Simulation summary

YSc5InN7 (R3m), Ti substituting for Sc (site 2 of 5), 1 in 15; r2SCAN meta-GGA (remark: doubtful); substitution energy 0.67 eV
tetragonal V4CrFe3 (P4/mmm, No. 123), neutral vacancy on the Cr sublattice, relative to the pure elements, supercell of 32 atoms; r²SCAN+rVV10 (remark: doubtful: it includes the strain energy of another functional's geometry); defect formation energy 3.15 eV
PtPd6Ag2 (C2/m), (100) surface, 16.6 Å film; r2SCAN meta-GGA; mean distance to the nearest neighbour 2.736 Å; distance between the film's outermost nuclei 15.54 Å; shortest distance between two atoms 2.667 Å
Fe3Co2Ga (C2/m); DFT-LDA; density of states within about 0.4 eV of the Fermi level 0.928 states/eV per atom; spin polarisation near the Fermi level -46.21 %; largest spin moment on one atom 2.510 μB
hexagonal Au7Cu2 (P-62m, No. 189), (10-10) face, slab thickness = 6.7 Å; DFT (PBEsol); surface energy 1.29 J/m²
orthorhombic FePtCu (Imm2, No. 44), neutral vacancy on the Cu sublattice, relative to the pure elements, supercell of 27 atoms; r2SCAN meta-GGA; defect formation energy 1.15 eV
Ti2Pt2In, (100)-oriented film, ca. 7 Å thick, in the ordered crystal's own setting, outermost Pt sites occupied by Cu; r2SCAN meta-GGA; density of states within about 0.2 eV of the Fermi level 0.821 states/eV per atom; spin polarisation near the Fermi level 1.42 %; largest spin moment on one atom 0.675 μB
Mo2SSe2Te, As-for-Se substitution (site 2 of 2) in a sheet, 1 out of 12; HSE06 hybrid DFT (remark: doubtful: it includes the strain energy of another functional's geometry); substitution energy 1.85 eV
Cd3SnSe4 (P4/mmm), neutral Sn-on-Cd antisite (site 2 of 2), 32-atom cell; r²SCAN+rVV10; density of states within about 0.4 eV of the Fermi level 0.152 states/eV per atom
alpha-iron disilicide, (001) face, slab thickness = 10.2 Å; optB88-vdW; density of states within about 0.2 eV of the Fermi level 0.492 states/eV per atom
monoclinic Sc3Pd2Al2Ga2 (Pm, No. 6); optB88-vdW; calculated band gap 0.00 eV
Sr2Ir4ZnSn3 (P-4m2), neutral Ir-on-Sn antisite (4-fold site), 30-atom cell, from the pure elements; r2SCAN meta-GGA; defect formation energy 1.36 eV
cubic Ni2Zn3Ge (Fd-3m, No. 227), Fe-for-Ni substitution, 1 out of 8; PBEsol+DMFT; largest lasting moment of a d shell in the paramagnet 0.625 μB; largest instantaneous moment of a d shell 1.764 μB
RhGaSe3, Zn-for-Ga substitution in a sheet, 1 out of 4; HSE06 hybrid DFT (remark: doubtful); work function 6.02 eV
cubic PtSbAs (P2_13, No. 198), (001) face, slab thickness = 6.2 Å; HSE06 hybrid DFT; calculated band gap 0.63 eV
Rh2O3(II)-type alumina; SCAN (remark: doubtful: it includes the strain energy of another functional's geometry); energy of formation -3.33 eV per atom [observed: Al2O3 (corundum (α), R-3c): formation enthalpy = -399.09 kcal/mol, or -3.4612 eV/atom (298 K)]
hexagonal Zr3Co2PtAl3 (P-62m, No. 189); HISS+SOC (remark: doubtful: it relaxed to a cell whose proportions differ from the given one's by over 8%); density of states within about 0.4 eV of the Fermi level 0.181 states/eV per atom
Fe3Ga (I4/mmm); DFT (PBEsol); lattice constant a 4.005 Å; lattice constant c 5.670 Å; density 8.663 g/cm³; mean distance to the nearest neighbour 2.453 Å; mean distance from Ga to its 8 nearest neighbours 2.453 Å
tetragonal MgNiSi (P4/nmm, No. 129), (100) face, slab thickness = 9.6 Å; r2SCAN meta-GGA; mean distance to the nearest neighbour 2.389 Å; distance between the film's outermost nuclei 7.972 Å; shortest distance between two atoms 2.220 Å
tetragonal TlInAl2Po4 (I422, No. 97); PET-MAD-S 1.6 (machine-learned potential) (remark: doubtful: the cell and its end members may not have kept one structure); energy of mixing from TlAlPo2 and InAlPo2 in the I4/mcm structure 2.608 meV/atom
Ti2AlC MAX phase (P6_3/mmc, No. 194), Mo-for-Ti substitution, 1 out of 16; r2SCAN meta-GGA; lattice constant a 3.052 Å; lattice constant c 13.66 Å; mean distance from the doped site to its 3 nearest neighbours 2.103 Å; change in volume per atom -0.658 %
cubic TaWCr2 (Fm-3m, No. 225), vanadium-for-Cr substitution, 1 out of 16; DFT (PBEsol); density of states within about 0.4 eV of the Fermi level 0.621 states/eV per atom
tetragonal Au2In3Sn (P-4m2, No. 115), neutral vacancy on the In sublattice (site 3 of 3), supercell size: 24 atoms; r2SCAN meta-GGA; density of states within about 0.4 eV of the Fermi level 0.329 states/eV per atom
tetragonal YCoGe (P4/nmm, No. 129), Zr-for-Y substitution, 1 out of 8; r2SCAN meta-GGA; substitution energy 0.18 eV
monoclinic KOsOBr4 (C2/m, No. 12), nanosheet, layer count 1; rVV10; energy of formation -1.01 eV per atom
tetragonal BaScZn2 (P4/mmm, No. 123), (110) face, slab thickness = 5.0 Å; optB88-vdW; density of states within about 0.2 eV of the Fermi level 0.965 states/eV per atom
trigonal indium(I) sulfide (P31m, No. 157), (10-10) face, slab thickness = 17.1 Å; r2SCAN meta-GGA; ionization potential 4.23 eV
orthorhombic BiGaO3 (Pnma, No. 62), (100) face, slab thickness = 8.4 Å; N12-SX (remark: doubtful: it includes the strain energy of another functional's geometry); surface energy 0.64 J/m²
monoclinic CrRh2Te4 (C2/m, No. 12), (110) face, slab thickness = 7.5 Å; PBEsol+DMFT; largest lasting moment of a d shell in the paramagnet 3.625 μB; largest instantaneous moment of a d shell 3.824 μB
GaAl5P6 (P31m), Si substituting for Al (site 1 of 2), 1 in 15; r2SCAN meta-GGA; lattice constant a 6.691 Å; lattice constant c 6.306 Å; mean distance from the doped site to its 4 nearest neighbours 2.299 Å; change in volume per atom -0.671 %
orthorhombic Ta5Al3 (Fmmm, No. 69), neutral B at an interstitial site, Al-rich environment, 32 atoms per supercell; rev-vdW-DF2 (remark: doubtful: it includes the strain energy of another functional's geometry); defect formation energy 0.23 eV
monoclinic HfTiNbTe6 (Cm, No. 8); BEEF-vdW; energy of formation -0.60 eV per atom